We ran LC-ωPBE-D3(BJ)/SMD//B3LYP-D4 on the reaction HF + Ge(OH)<sub>2</sub>(GeH<sub>3</sub>)(OGeH<sub>3</sub>) → GeH<sub>3</sub>(OH) + GeF(OH)<sub>2</sub>(GeH<sub>3</sub>) in aqueous solution (non-ionized species at 1 mol·L⁻¹ in pure water, solvent not modeled explicitly) (remark: checked against only a few measurements; the continuum hydrates HF too weakly) and found that its ΔG of reaction (25 °C) is -32.3 kJ mol⁻¹.
We ran HISS on a near-interface V_C-H defect at SiO<sub>2</sub> on the polar faces of 4H-SiC (in the 4H-SiC, 3.8 Å away from interface 1 with SiO<sub>2</sub>, Si face (0001)) (remark: one site in one model; the passivant doesn't stay bonded at the defect; not checked against measurements) and found that its H binding energy at fixed charge state q = -1 (free-atom reference, positive = bound) is 2.83 eV and its energy released on binding a free H atom with the Fermi level at the bottom of the 4H-SiC conduction band is 2.19 eV.
When an In atom (bonded to 6 O at 2.10 to 2.47 Å) in amorphous In-Ga-Zn oxide (In:Ga:Zn = 2:3:1) (defect-free, quenched sample 8) is calculated with r2SCAN with semicore states (remark: such values missed their lab check, which had only other elements; a learned potential made the glass), the indium-115 quadrupolar coupling C_Q is 258 MHz.
We ran PBEsol ΔSCF on r2SCAN+rVV10 geometries on an O atom (bonded to Mo, and to Y of the surface) of intact adsorbed MoO2Cl2 on clean Y<sub>2</sub>O<sub>3</sub>(111) (bixbyite, space group Ia-3) (adsorption density 0.52 nm⁻²) (remark: its lab check passed, but had no case like this; partly dissociated, with a bond stretched by over 18%; at best metastable, as a reacted form is lower; less sure, as electrons probably drifted into a level that the hole pulls down) and found that its BE(O 1s) relative to E<sub>vac</sub> of the surface prior to adsorption (single-line experimental calibration) is 535.91 eV and its O 1s CLS relative to the substrate component is 1.87 eV.
We ran RPBE//rev-vdW-DF2 on AlCl3 adsorbed on Al/Rh-terminated RhAl(110) precovered with 3.0 PF3 per nm² (1.01 nm² cell) (remark: the same calculation in rev-vdW-DF2 missed its lab check on clean surfaces) and found that its E<sub>ad</sub> (negative = bound) is -0.45 eV.
We ran LAK on r2SCAN geometries on a Ga atom (bonded to 4 O at 1.80 to 1.94 Å) in amorphous indium gallium zinc oxide with an atomic ratio of In:Ga:Zn = 1:2:1 (defect-free, melt-quenched sample 6) (remark: such values missed their lab check; a learned potential made the glass) and found that its NQCC C_Q for Ga-71 is -21.4 MHz.
When aqueous-phase oxidation by H<sub>2</sub>O<sub>2</sub> of the Si-H bond in silicon modeled as a Si(SiH<sub>3</sub>)<sub>3</sub>-H cluster (+1 explicit H2O, [etchant] = 1 M, multi-step oxidation mechanism) is calculated with ωB97M-V/C-PCM//B3LYP-D4 (remark: this method missed its lab check; the change with temperature is unreliable), the base-10 logarithm of the per-bond Eyring rate in s⁻¹ at 80 °C and an etchant concentration of 1 mol L⁻¹ is -12.8.
We ran r2SCAN+rVV10 on the reaction Si-H + H2 → Si-H + H2 of one molecule with one Si-H bond in amorphous SiCN:H dielectric whose H atomic fraction is 21% (represented by Si<sub>46</sub>N<sub>32</sub>C<sub>26</sub>H<sub>28</sub>) (at one 1.47 Å bond picked for a low transition state, with the attacked Si bonded to 1 H, 2 N and 1 C, and the leaving H to 1 Si, at the transition state) (remark: the glass is a bond-switching model; the highest of 2 saddles; the H passes by way of another atom) and found that its imaginary-mode wavenumber with the rest of the host held rigid is 1045 1/cm, its Si···H separation of the attacked centre and the leaving atom is 1.92 Å, its interatomic distance from the attacked Si center to the attacking H of the reacting molecule is 1.49 Å, its H(attacking)–H(transferred) distance is 1.80 Å and its separation between the leaving and transferred hydrogen atoms is 1.01 Å.